Computed values

Task: estimate the DFT-HSE06 result for Na3PO4 [I-42m].
Answer: theoretical min. direct gap 5.890 eV

Task: estimate the DFT-HSE06 result for ordered MgS0.6Se0.4 [Cm, monoclinic] (+2.4% biaxial (001) strain at constant perpendicular cell length).
Answer: theoretical min. direct gap 3.692 eV

Q: What does PBEsol+D3 give for ordered Mg0.25Hg0.25Zn0.25Cd0.25Te [Cm, monoclinic] (ε_biax = -1% in the (010) plane)?
A: The theoretical min. direct gap is 0.829 eV.

Task: estimate the DFT-HSE06 result for Na2BeGeSe3S [P1, triclinic].
Answer: theoretical min. direct gap 3.253 eV